1. La4Cu2O (space group C2/m): r²SCAN+rVV10 density 6.86 g/cm³, energy above competing phases 37 meV/atom, cohesive energy 4.95 eV/atom, states at Fermi level 0.72 per eV per atom
2. CoGa (space group P21): DFT (r2SCAN) density 8.65 g/cm³, energy above competing phases 84 meV/atom, cohesive energy 3.89 eV/atom, states at Fermi level 0.55 per eV per atom
3. 1T-SnS2: vdW-DF3-opt2 density 4.43 g/cm³, energy above competing phases -35 meV/atom [measured: density 4.5 g/cm³ (berndtite, synthetic)]
4. Ag2Au9In (space group C2/m): DFT (r2SCAN) density 16.39 g/cm³, energy above competing phases 1 meV/atom, cohesive energy 3.33 eV/atom, states at Fermi level 0.27 per eV per atom
5. Fe3Pt (space group P63/mmc): DFT (r2SCAN) density 11.36 g/cm³, energy above competing phases 91 meV/atom, cohesive energy 5.03 eV/atom, states at Fermi level 0.72 per eV per atom
6. Hf2Ti3C4 (space group C2/m): DFT (r2SCAN) density 8.17 g/cm³, energy above competing phases 23 meV/atom, cohesive energy 7.33 eV/atom, states at Fermi level 0.33 per eV per atom
7. Sr2TmNbO6 (space group Imm2): DFT (r2SCAN) density 6.22 g/cm³, energy above competing phases 53 meV/atom
8. Y4C5 (space group Pbam): r²SCAN+rVV10 density 4.81 g/cm³, energy above competing phases 3 meV/atom, cohesive energy 6.70 eV/atom, states at Fermi level 0.35 per eV per atom
9. ThP2S6 (space group P42/m): r²SCAN+rVV10 density 3.43 g/cm³, energy above competing phases -29 meV/atom, cohesive energy 4.53 eV/atom
10. zinc blende MgO: DFT (r2SCAN) density 2.83 g/cm³, energy above competing phases 153 meV/atom, cohesive energy 5.11 eV/atom [measured: MgO (Fm-3m): cohesive energy 1000 kJ/mol (not a direct heat of vaporisation); MgO (periclase, cubic, Fm-3m): density 3.6 g/cm³]
11. BiTiNbO6 (space group P1): DFT (r2SCAN) density 6.12 g/cm³, energy above competing phases 10 meV/atom, cohesive energy 6.02 eV/atom
12. scheelite-type ThGeO4: DFT (r2SCAN) density 7.99 g/cm³, energy above competing phases -8 meV/atom, cohesive energy 6.54 eV/atom [measured: density 8.05 g/cm³ (scheelite (α), X-ray density)]